Simulation summary

Within harmonic transition-state theory on optB88-vdW//rev-vdW-DF2, Si₂H₆* dissociation to SiH₃SiH₂* and H* on the Ni/Si-terminated NiSi(111) surface at a preadsorbed CH₂CHCH₂ coverage of 1.7 nm⁻² (1.16 nm² cell) (remark: the same calculation in rev-vdW-DF2 missed its lab check on clean surfaces' barriers) is found to have a log10 of the reverse rate coefficient in s⁻¹ per surface site at 300 °C, for unit coverages of the reacting species of 1.4 and a log10 of the reactive sticking probability at 300 °C, assuming no blocking by the layer of -0.8.

Within harmonic transition-state theory on rev-vdW-DF2, the reaction Si2H6* → 2 SiH3* on Ru(10-15) precovered with 2.4 Me-amd per nm² (1.69 nm² cell, Me-amd: N,N'-dimethylacetamidinate) (remark: this method missed its lab check on clean surfaces' barriers; an adsorbed state may be short-lived; the barrier may be far too high, as the path may not begin at the reactant's lowest pose; only an estimate, as no saddle converged) is found to have a log10 of the reverse rate coefficient in s⁻¹ per surface site at 300 °C, for unit coverages of the reacting species of 1.1.

*N₂O → *N₂ + *O on N(CH₃)₂*-precovered Mo(110), 4.5 N(CH₃)₂* nm⁻² (1.12 nm² cell) was studied in harmonic transition-state theory on rev-vdW-DF2 (remark: this method missed its lab check on clean surfaces' barriers; the barrier may be far too high, as the path may not begin at the reactant's lowest pose; the barrier may be far too high, as the top wasn't joined to the reactant; no saddle, as the path falls straight to the products), where its log10 of the reverse rate coefficient in s⁻¹ per surface site at 300 °C, for unit coverages of the reacting species equals -20.0.

Within harmonic transition-state theory on r²SCAN+rVV10//rev-vdW-DF2, the decomposition of surface-bound CO₂ to surface-bound CO and O on Ir(211) already carrying 9.1 O adatoms per nm² (1.09 nm² cell) (remark: the same calculation in rev-vdW-DF2 missed its lab check on clean surfaces' barriers; the layer rearranges into a higher form than its reference, and a lower one may exist; the layer has a lower arrangement that the search missed; the search may have missed a lower arrangement of the layer) is found to have a log10 of the reverse rate coefficient in s⁻¹ per surface site at 300 °C, for unit coverages of the reacting species of 5.1.

Within harmonic transition-state theory on RPBE//rev-vdW-DF2, the reaction Rh(cod)(Cp)* → Rh(cyclo[CH2CH2CHCHCH2CHCHCH])(Cp)* + H* on Rh(211) (cod: 1,5-cyclooctadiene) (remark: an adsorbate's ring lies on the surface, and has nearly left its metal) is found to have a log10 of the reverse rate coefficient in s⁻¹ per surface site at 300 °C, for unit coverages of the reacting species of -3.9.

Within harmonic transition-state theory on optB88-vdW//rev-vdW-DF2, the elementary step Si₃H₈* → SiH₃SiHSiH₃* + H* on the Co/Si-terminated CoSi(100) surface precovered by 1.3 iPr-amd nm⁻² (1.56 nm² cell, iPr-amd: N,N'-diisopropylacetamidinate) (remark: the same calculation in rev-vdW-DF2 missed its lab check on clean surfaces' barriers) is found to have a log10 of the reverse rate coefficient in s⁻¹ per surface site at 300 °C, for unit coverages of the reacting species of 12.8 and a log10 of the reactive sticking probability at 300 °C, assuming no blocking by the layer of 0.0.